Simulation summary

crystal  system  functional  remark  kinetic energy left in the outward centre-of-mass motion of AlF₃ once free of the surface, estimated for a recoil of 7.212 eV [eV]  kinetic energy left in the outward centre-of-mass motion of AlF₃ once free of the surface, estimated for a recoil of 12.02 eV [eV]  kinetic energy left in the outward centre-of-mass motion of AlF₃ once free of the surface, estimated for a recoil of 19.75 eV [eV]
fluorinated α-Al2O3(0001), with 15.3 bridging F per nm², then modified (O replaced by 2 F: 2.9 per nm²)  recoil ejection of AlF from the surface, kick along the outward normal to the group AlF as a whole, which has 5 Al-F bonds to the surface and whose Al lies 1.35 Å below the highest atom, 1.37 nm² cell at 0 K  r²SCAN molecular dynamics  not checked against measurements  0.81  4.24  8.10